Computed values

Task: estimate the PBE+D3(BJ) result for the S_Se defect (next to 2 Mo and 1 W) in NbW2MoSe8 (Pmm2) (1 in 16).
Answer: substitutional energy -0.47 eV

Q: What does DFT (r2SCAN) give for Y2ScInAlN5 (Imm2)?
A: The average electron effective mass is 0.37 mₑ.

Q: What does DFT (r2SCAN) give for Rb substituting for K in KI (Fm-3m) (1 in 16)?
A: The cell length a is 7.115 Å, the doped-site bond distance d_avg, averaged over the 6 nearest neighbours is 3.621 Å and the ΔV/V (per-atom volumes) is 0.869 %.

Q: What does SevenNet-0 (machine-learned potential) give for GaAl4P5 (I-4)?
A: The c44 is 38.38 GPa.

Q: What does DFT-PBEsol give for a free-standing 2D crystal of lead(II) oxide (PbO)?
A: The ionization potential (IP) is 4.69 eV.

Q: What does PBE+D3(BJ) give for As2SeS2 (Cm)?
A: The formation energy per atom is -0.17 eV per atom.

Q: What does DFT-PBEsol give for a sheet of C (R-3m) (2 layers)?
A: The electron work function is 4.57 eV.
As measured, C (graphene) has a work function of 4.5 eV (monolayer, pristine, undoped).

Task: estimate the HSE06@PBE result for a free-standing 2D crystal of BiSb3Se2Te4 (Pm) (2 layers) (remark: doubtful).
Answer: EA 3.95 eV